Computed values

We ran the study of a defect in HSE06 (with r2SCAN+rVV10's lattice and size correction) on Ta replacing Ge in MgCdGeTe4 (I-4) and found that its HSE06 tantalum donor ionization energy is 0.56 eV and its deepest defect level from the nearest band edge (HSE06) is 0.56 eV.